H2 adsorbed on Ir(111) precovered with 5.8 N per nm², 1.03 nm² cell / RPBE//rev-vdW-DF2 (remark: the same calculation in rev-vdW-DF2 missed its lab check on clean surfaces; a stray imaginary mode, so a lower structure may lie near) / chemisorption or physisorption energy (negative if bound) 0.04 eV / change in adsorbate binding energy from the clean surface (positive = weakened, negative = strengthened) 0.02 eV
aniline adsorbed on TiN(111), with a full layer of F in the places of the next N, molecular adsorption, coverage 1.08 nm⁻² / vdW-DF2 (remark: not checked against measurements; an idealized termination) / E$_{slab}$+ads − E$_{slab}$ − E$_{ads}$,free -0.50 eV
Cl-precovered Mo(321) (7.2 Cl per nm²) with adsorbed BH$_{3}$, 1.11 nm² surface supercell / r2SCAN+rVV10//rev-vdW-DF2 (remark: the same calculation in rev-vdW-DF2 missed its lab check on clean surfaces; the layer rearranges into a higher form than its reference, and a lower one may exist) / chemisorption or physisorption energy (negative if bound) -2.61 eV / change in adsorbate binding energy from the clean surface (positive = weakened, negative = strengthened) 0.51 eV
SiHCl$_{3}$ on Si-terminated C54 TiSi$_{2}$(111) with a preadsorbed bromine density of 8.8 × 10¹⁴ atoms/cm², 1.36 nm² surface supercell / optB88-vdW//rev-vdW-DF2 (remark: the same calculation in rev-vdW-DF2 missed its lab check on clean surfaces; the surface itself rearranges; the layer has a lower arrangement that the search missed; the search may have missed a lower arrangement of the layer; may include a further rebuilding of the surface; the layer is metastable) / chemisorption or physisorption energy (negative if bound) -0.51 eV
adsorbed CH$_{3}$Cl on the Mo–Si-terminated t-MoSi$_{2}$(110) surface (t = tetragonal) / r2SCAN+rVV10//rev-vdW-DF2 (remark: the same calculation in rev-vdW-DF2 missed its lab check) / chemisorption or physisorption energy (negative if bound) -0.79 eV / formation energy taking CH$_{4}$(g), HCl(g) and H$_{2}$(g) as reference states 0.16 eV
H$_{2}$* on Al-terminated RuAl(100) precovered with 14.9 Al*/nm², 1.07 nm² surface supercell / RPBE//rev-vdW-DF2 (remark: the same calculation in rev-vdW-DF2 missed its lab check on clean surfaces; the layer is metastable) / chemisorption or physisorption energy (negative if bound) 0.01 eV / change in adsorbate binding energy from the clean surface (positive = weakened, negative = strengthened) 0.01 eV
SiI$_{4}$ adsorbed on CoSi$_{2}$(110) exposing both Co and Si atoms / optB88-vdW//rev-vdW-DF2 (remark: the same calculation in rev-vdW-DF2 missed its lab check) / chemisorption or physisorption energy (negative if bound) -1.31 eV / formation energy taking HI(g), SiH$_{4}$(g) and H$_{2}$(g) as reference states -4.05 eV
SiH$_{2}$I$_{2}$* on Mo$_{3}$Si(110) (Si-terminated) with 7.4 Br per nm² pre-adsorbed, 1.35 nm² surface supercell / rev-vdW-DF2 (remark: this method missed its lab check on clean surfaces) / chemisorption or physisorption energy (negative if bound) -0.41 eV
Al(acac)Cl2 adsorbed on Al/Cu-terminated θ-CuAl2(101), acac: acetylacetonate / rev-vdW-DF2 (remark: this method missed its lab check; some starts fell apart, so it may be short-lived) / chemisorption or physisorption energy (negative if bound) -1.10 eV / formation energy (reference states: Al(s), CH$_{4}$(g), H$_{2}$O(g), HCl(g), H$_{2}$(g)) 0.00 eV
TiI4/Al-terminated Al3Ti(110) with an Ti precoverage of 17.9 nm⁻², lateral cell area: 1.4 nm² / RPBE//rev-vdW-DF2 (remark: the same calculation in rev-vdW-DF2 missed its lab check on clean surfaces; the program warned about an electronic state; it may split as it lands) / chemisorption or physisorption energy (negative if bound) -5.01 eV / change in adsorbate binding energy from the clean surface (positive = weakened, negative = strengthened) -3.96 eV
CH2CNH adsorbed on Ni/Si-terminated NiSi(010) (axes b < a < c) / r2SCAN+rVV10//rev-vdW-DF2 (remark: the same calculation in rev-vdW-DF2 missed its lab check) / chemisorption or physisorption energy (negative if bound) -3.26 eV / formation energy taking CH$_{4}$(g), NH$_{3}$(g) and H$_{2}$(g) as reference states 1.52 eV
SiF4 adsorbed on fluorinated rutile SnO2(110), with 4.7 terminal F and 4.7 bridging F per nm², coverage 0.78 per nm², intact / rev-vdW-DF2//r2SCAN+rVV10 (remark: not checked against measurements; depends on the slab's thickness) / E$_{slab}$+ads − E$_{slab}$ − E$_{ads}$,free -0.24 eV